First-principles data

According to HSE06, Li incorporated on the Ag sublattice in YRhAuAg (Pmmm) (sublattice concentration 1/8) has a substitution energy E_sub of -0.27 eV.
At the r2SCAN level, I incorporated on the Cl sublattice (site 5 of 6) in FrBrCl3 (P1) (sublattice concentration 1/18) shows a substitution energy E_sub of 0.38 eV.
At the rVV10 level, Ge substituting for Nb in 1T-NbS2 (P-3m1) (1 in 9) shows a substitution energy E_sub of 2.51 eV.
At the HSE06 level, Cl substituting for S (site 1 of 3) in Pb5CdS3Se3 (Pmm2) (1 in 6) (remark: doubtful: it includes the strain energy of another functional's geometry) shows a substitution energy E_sub of 0.02 eV.
According to PBEsol, Y incorporated on the Ca sublattice in Sr2CaCu2 (P4/mbm) (sublattice concentration 1/6) has a substitution energy E_sub of 0.29 eV.
According to SevenNet-l3i5 (machine-learned potential), F incorporated on the O sublattice (next to 3 Ir) in TiIr3O8 (R-3) (sublattice concentration 1/16) has a substitution energy E_sub of -0.25 eV.
At the LDA level, I substituting for S (next to 1 Cd and 3 Mg) in MgCd2S2Te (P3m1) (1 in 18) (remark: doubtful: it includes the strain energy of another functional's geometry) shows a substitution energy E_sub of 1.11 eV.
According to r²SCAN+D3(BJ), Al incorporated on the Zn sublattice in MgZnO2 (P3m1) (sublattice concentration 1/9) (remark: doubtful: it includes the strain energy of another functional's geometry) has a substitution energy E_sub of -2.38 eV.
At the r²SCAN+D3(BJ)-ATM level, P incorporated on the N sublattice in CaLa2SnN (P2/m) (sublattice concentration 1/6) shows a substitution energy E_sub of 1.36 eV.
At the HSE06 level, Au substituting for In in AgInSe2 (R-3m) (1 in 7) (remark: doubtful: it includes the strain energy of another functional's geometry) shows a substitution energy E_sub of 1.40 eV.
At the SevenNet-l3i5 (machine-learned potential) level, In incorporated on the Hg sublattice in HgMgSeTe (R3m) (sublattice concentration 1/7) shows a substitution energy E_sub of -0.58 eV.
According to r2SCAN, Bi incorporated on the Sb sublattice (4-fold site) in BaPd2Sb2 (P4/nmm) (sublattice concentration 1/12) has a substitution energy E_sub of 0.33 eV.
At the r²SCAN+rVV10 level, Cu incorporated on the Ni sublattice in MnNiN2 (I-42d) (sublattice concentration 1/8) shows a substitution energy E_sub of 0.61 eV.
According to PBEsol, S incorporated on the O sublattice (next to 1 Cr, 2 Ni and 1 Zn) in ZnCrNiO4 (Imma) (sublattice concentration 1/16) has a substitution energy E_sub of 2.36 eV.
At the HSE06 level, F substituting for O in Sr5Bi2O2 (P4/mmm) (1 in 8) (remark: doubtful: it includes the strain energy of another functional's geometry) shows a substitution energy E_sub of -0.17 eV.
At the HSE06 level, Se incorporated on the P sublattice in U2PN2 (P-3m1) (sublattice concentration 1/6) (remark: doubtful: it includes the strain energy of another functional's geometry) shows a substitution energy E_sub of -1.50 eV.